Task: estimate the DFT (r2SCAN) result for diffusion of interstitial Ga in scandium oxide (Sc$_2$O$_3$) in No. 206 (bixbyite, +1 charge state).
Answer: migration barrier for 3D diffusion 1.10 eV

Q: What does DFT (r2SCAN) give for N migration by the vacancy mechanism in HfO2 in Pca21 (polar orthorhombic, on O's site, paired with a vacancy of O, charge -1) (remark: The program warned of excitonic_instability at the lowest form or on the highest hop, so an electronic state may not be the lowest; At the highest saddle the closed shell isn't the lowest electronic state; If the spin changes on the way, to 2 unpaired electrons, the barrier in HSE06 could be as low as 3.03 eV)?
A: The migration barrier height along [0 0 1] is 2.97 eV, the peak energy of the highest guest-atom jump is 2.90 eV, the upper limit on E$_{mig}$ for (0 1 0) in-plane diffusion is 3.06 eV and the upper bound on the 3D migration barrier is 3.26 eV.

Q: What does hybrid DFT (HSE06) give for the Se–vacancy pair moving on the P sublattice in gallium phosphide (GaP) in No. 216 (zinc-blende, -2 charge state)?
A: The migration barrier for 3D diffusion is 3.06 eV and the peak energy of the highest guest-atom jump is 2.67 eV.

Q: What does r2SCAN on a learned potential's paths give for diffusion of interstitial Zn in ordered ZnSe$_{0.25}$S$_{0.75}$ in No. 215 (ion charge: 2, path: the easiest)?
A: The E$_{mig}$ is 0.52 eV.